Computed values

Formula & Symmetry & System & Method & Remark & Result & expt. \\
\hline
Ba2O4Sn & Pbam & - & MACE-MPA-0 (machine-learned potential) & - & formation energy -2.3 eV/atom & - \\
Al4CuTi & Amm2 & - & EAM (force field) & - & shear modulus (Hill average) 33.49 GPa; Young's modulus (Hill average) 87.95 GPa & - \\
NiPd & R-3m & - & DFT-PBE & - & net magnetic moment 0.5 μB/atom & - \\
S4SnZr & P-3m1 & neutral V_S (next to 3 Zr), supercell size: 24 atoms & DFT-PBEsol & doubtful: the moment doesn't fit the electron count, so bands are partly filled on this k-mesh & net spin moment of the cell 1.066 μB; largest spin moment on one atom 0.129 μB & - \\
ordered Ga0.5Al0.5As(11-20) & P3m1 & 6.0 Å thick film & PBE+D4 & - & electron affinity 4.5 eV & - \\
Ge2NbO8Y & I-4 & neutral V_Ge (site 2 of 2), 24-atom supercell, elemental reference states & MACE-MPA-0 (machine-learned potential) & - & formation energy 9.7 eV & - \\
Al3Cu(111) & Pm-3m & 6.7 Å thick film & r2SCAN+rVV10 & doubtful & density of states within about 0.2 eV of the Fermi level 0.374 states/eV per atom & - \\
S2V & P-3m1 & - & r2SCAN+rVV10 & - & density of states within about 0.4 eV of the Fermi level 0.581 states/eV per atom & - \\
O8WZr3 & P-4m2 & - & DFT-PBE & - & volume 11 Å³/atom & - \\
Mg14ZnAl & Amm2 & neutral Mg vacancy (site 3 of 7), 32-atom cell, from the pure elements & DFT-PBEsol & doubtful: it includes the strain energy of another functional's geometry & formation energy 0.9 eV & - \\
θ-Al2O3(100) & - & 5.8 Å thick film & DFT-HSE06 & - & computed smallest direct gap 5.896 eV & bulk Al2O3 (sapphire, R-3c): band gap = 9.0 eV \\
ordered Sn0.25Si0.25Ge0.5 & Cm & - & DFT-PBE & - & volume 26 Å³/atom & - \\